monoclinic KNaZnS2 (C2/c, monoclinic) was studied in r2SCAN+SOC, where its valence-band spin-splitting energy equals 0.00 meV, its linear-in-k valence-band spin-splitting parameter equals 0.00 eV Å, its CB spin splitting equals 0.00 meV and its spin-splitting coefficient αCB equals 0.00 eV Å. Within r2SCAN+SOC, triclinic C14H12AgN3O5 (P-1, triclinic) is found to have a valence-band spin-splitting energy of 0.00 meV, a linear-in-k valence-band spin-splitting parameter of 0.00 eV Å, a CB spin splitting of 0.00 meV and a spin-splitting coefficient αCB of 0.00 eV Å.